| compound | space group | system | functional | remark | IP [eV] |
|---|---|---|---|---|---|
| KO3Cl phase II | R3m | (11-20) surface, 11.4 Å film | LAK | - | 6.85 |
| Mo3WS8 | - | sheet | HSEsol | - | 6.34 |
| ordered Hg0.4Zn0.6S (11-20) | R3m | 7.8 Å thick layer | rev-vdW-DF2 | - | 6.00 |
| Sb2Te3 | R-3m | nanosheet, 1L | DFT-LDA | - | 5.18 |
| InP | - | (110)-cut slab, thickness ≈ 8 Å | DFT (PBE) | - | 5.23 |
| CdTeMoO6 | P-421m | sheet, 1 layer | r²SCAN+D3(BJ) | - | 8.31 |
| ordered Ga0.5Al0.5N (11-20) | P3m1 | 4.8 Å thick layer | DFT (PBE) | - | 5.44 |
| ordered Cd0.5Zn0.5S (11-20) | R3m | 3.9 Å thick layer | HSE06@PBE | - | 6.80 |
| TiMgO3 | - | (0001)-cut slab, ca. 9 Å thick, outermost magnesium exchanged for tin | DFT (PBE) | - | 5.64 |
| As2O3 | Fdd2 | nanosheet, 1L | PBE+D2 | - | 6.09 |
| Al2GaSb3 (11-20) | P3m1 | 4.3 Å thick layer | SCAN | - | 5.22 |
| TiSiC2 (11-20) | P3m1 | 9.7 Å thick layer | DFT (PBEsol) | - | 4.31 |
| CuScSe2 | I-42d | (110) surface, 4.0 Å film | DFT (PBEsol) | - | 5.50 |
| diamond-cubic Ge | Fd-3m | (110) surface, 10.1 Å film, hydrogen-capped | DFT (PBEsol) | - | 4.34 |
| InAs | - | (110)-cut slab, ca. 9 Å thick, outermost arsenic exchanged for nitrogen | HSE06@PBE | doubtful: the k-mesh, or the interpolation on it, may be too coarse | 5.26 |
| ordered GaSe0.5S0.5 | P6_3mc | nanosheet, 2 layers thick | DFT (PBE) | doubtful | 5.95 |
| Al2O3 | R3m | (11-20) surface, 4.5 Å film | DFT-LDA | - | 6.73 |
| VCrCl6 | - | sheet | DFT (r2SCAN) | - | 6.80 |
| C (110) | Fd-3m | 5.1 Å thick hydrogen-passivated film | DFT (PBE) | - | 3.50 |
| monoclinic HfO2 (010) | - | 5.2 Å thick layer | HSE06@PBE | - | 5.15 |
| NbScN2Br2 | - | nanosheet | DFT (r2SCAN) | doubtful | 7.15 |
| PbSnO2 | Pmm2 | sheet, 1 layer | r²SCAN+rVV10 | doubtful | 5.17 |
| CuScS2 (11-20) | P3m1 | 7.4 Å thick layer | DFT (PBE) | - | 4.99 |
| t-ZrO2 (100) | - | 5.4 Å thick layer | DFT (PBEsol) | - | 4.74 |